Computed values

| Crystal | Space group | Functional | Result |
|---|---|---|---|
| YRhSb2 | #129 | r2SCAN meta-GGA | ε″ (interband, 0.5 eV) 87; ε″ (interband, 0.75 eV) 59; ε″ (interband, 1 eV) 46; ε″ (interband, 1.25 eV) 27; ε″ (interband, 1.5 eV) 19; ε″ (interband, 2 eV) 12 |
| CaY4Rh5 | #123 | r2SCAN meta-GGA | ε″ (interband, 3 eV) 8.3; ε″ (interband, 5 eV) 9.4 |
| C15 TaBe2 | - | r2SCAN meta-GGA | ε″ (interband, 0.5 eV) 50; ε″ (interband, 0.75 eV) 52; ε″ (interband, 1 eV) 116; ε″ (interband, 1.25 eV) 26; ε″ (interband, 1.5 eV) 34; ε″ (interband, 2 eV) 15 |
| YFeSb2 | #129 | r2SCAN meta-GGA | ε″ (interband, 3 eV) 13; ε″ (interband, 5 eV) 8.9 |